[PBEsol] a (100) superlattice of anatase TiO2 and GeO2, 2 and 2 cation planes in turn, stress-free, space group Pmna, the ideal anatase cell's axes (remark: not checked against measurements): lattice parameter along the a axis = 3.731 Å, b-axis length = 3.773 Å, lattice constant c = 9.322 Å, V/f.u. = 32.80 Å^3
[LDA] layered hexagonal (held flat) AlN with Mg on 16.7% of the cation sites and Ti on 16.7% of the cation sites, clamped to the wurtzite phase's (0001) plane at 0% biaxial strain, one quasi-random Al32Mg8Ti8N48 cell (remark: not checked against measurements): cell parameter a = 3.168 Å, c = 4.348 Å
[LDA] (Li, Si) co-doped layered hexagonal GaN with 12.5% Li and 25% Si on the cation sites, layers held flat, stress-free, one quasi-random Ga30Si12Li6N48 cell (remark: not checked against measurements): cell parameter a = 3.269 Å, c = 4.393 Å
[r2SCAN+rVV10] sphalerite-structure AlN:(Mg,Sn) with 25 at.% Mg and 25 at.% Sn relative to all cations, stress-free, one quasi-random Al24Mg12Sn12N48 cell (remark: not checked against measurements): cell parameter a = 4.582 Å